First-principles data

CsTlRuO4 (space group I-4) by r2SCAN+rVV10 → heat of formation -1.10 eV/atom
tetragonal GaCrBr2F (space group No. 123) by r2SCAN+U → heat of formation -1.27 eV/atom
trigonal TlGaZrBr6 (space group No. 163) by r2SCAN+rVV10 → heat of formation -1.20 eV/atom
monoclinic Sn2GeTe3 (space group No. 6) by r2SCAN+rVV10 → heat of formation -0.19 eV/atom
monoclinic Rb3Y2NpTe6 (space group No. 12) by r2SCAN+rVV10 → heat of formation -1.58 eV/atom
CsHg2InBr4 (space group P1) by r2SCAN+rVV10 → heat of formation -0.96 eV/atom
monoclinic CsLaGeSe4 (space group No. 4) by r2SCAN+rVV10 → heat of formation -1.43 eV/atom
monoclinic NdYCrN4 (space group No. 11) by r2SCAN meta-GGA → heat of formation -1.28 eV/atom
monoclinic NbAuGa (space group No. 11) by r2SCAN meta-GGA → heat of formation -0.27 eV/atom
rhombohedral Ba12IrPd6 (space group No. 148) by r2SCAN meta-GGA → heat of formation -0.41 eV/atom
rhombohedral Sr3YFeO6 (space group No. 167) by r2SCAN+U → heat of formation -2.98 eV/atom
orthorhombic SrIrIn3 (space group No. 62) by r2SCAN meta-GGA → heat of formation -0.48 eV/atom
full-Heusler Co2ZrGa (space group No. 225) by r2SCAN meta-GGA → heat of formation -0.43 eV/atom
monoclinic PuI2Br6 (space group No. 15) by r2SCAN+rVV10 → heat of formation -0.86 eV/atom
AgRuSbO6 (space group C2/c) by r2SCAN meta-GGA → heat of formation -0.99 eV/atom
monoclinic Sr2AlGeP (space group No. 11) by r2SCAN+rVV10 → heat of formation -0.87 eV/atom